{"compound": "polar Pca2_1 Hf0.5Zr0.5O2(001) slab between the Ti faces of two TiN(111) electrodes shorted together", "system": "8 cation planes thick, ordered alloy, rock-salt TiN strained to fit the film, single domain, polarization counted from cubic fluorite, with Si in place of all the outermost cations at its top interface, polarized away from the top interface", "method": "LDA on r²SCAN+rVV10 geometries", "remark": "not checked against measurements; an interface reacted; the film became distorted at an interface; the reference film became distorted at an interface", "shift in the top-electrode electron injection barrier, referenced to the stoichiometric interface [eV]": 0.58}